We ran r2SCAN+rVV10 on the lutetium chromium selenide LuCr3Se6 [C2/m] and found that its magnetization M is 0.0 μB/atom.
Experiment gives Fe5Yb3O12 (Ia-3d) a saturation moment per atom of 0.00345 μB (garnet, 0 K). We ran r2SCAN+U on Fe5Yb3O12 garnet (remark: the magnetic order is undecided) and found that its magnetization M is 0.1 μB/atom.
When the magnesium manganese zinc phosphide Mg3Mn2ZnP4 [P3m1] is calculated with r2SCAN+rVV10, the magnetization M is 0.0 μB/atom.
We ran r2SCAN on the potassium palladium sulfide K2Pd3S4 [Fmmm] and found that its magnetization M is 0.0 μB/atom.